CoSi$_2$ (space group Fm$\bar{3}$m, no. 225), fluorite-type structure, under a constant hydrostatic tension of 2 GPa, in tension along [100], other stresses relaxed, stress and strain counted from the hydrostatic state / r²SCAN (remark: run without spin, though a magnetic state lies lower at the highest stress; past the first instability in r2SCAN) / strain enthalpy at 30% tensile strain 313.4 meV per atom / strain enthalpy at 32.5% tensile strain 364.4 meV per atom / strain enthalpy at 35% tensile strain 418.5 meV per atom / strain enthalpy at 37.5% tensile strain 475.3 meV per atom / strain enthalpy at 40% tensile strain 534.3 meV per atom / strain enthalpy at 42.5% tensile strain 595.2 meV per atom